Calculated properties

trigonal Ge$_{3}$Si$_{3}$C$_{2}$ (P3m1) by PBE → theoretical E$_{g}$ 0.00 eV
tetragonal In$_{5}$P$_{4}$Sb(1 0 0) slab (I$\bar{4}$m2), 8.5 Å thick film by PBEsol → ionization potential 4.72 eV
tetragonal Fe$_{3}$Co$_{2}$Ni (P4/mmm) by PET-OMat-S (machine-learned potential) → cell volume per atom 11.5 Å3/atom
PdZrWS6 (Cm), Se substituting for S (site 3 of 6), 1 in 18 by PBE+D3(BJ) → substitutional energy 0.33 eV
trigonal MnFeTe$_{2}$(10$\bar{1}$0) slab (P$\bar{3}$m1), 10.6 Å thick film by LDA (remark: doubtful: it includes the strain energy of another functional's geometry) → specific surface energy 0.91 J/m2
orthorhombic Cd$_{2}$ZnSeTe$_{2}$(0 1 0) slab (Imm2), 8.7 Å thick film by LDA → ionization potential 5.33 eV
orthorhombic PNbO$_{4}$ (Cmmm) by r2SCAN → cell volume per atom 9.5 Å3/atom
Mo (Im-3m) by PBEsol → DOS within ~0.4 eV of E$_{F}$ 0.638 states/eV per atom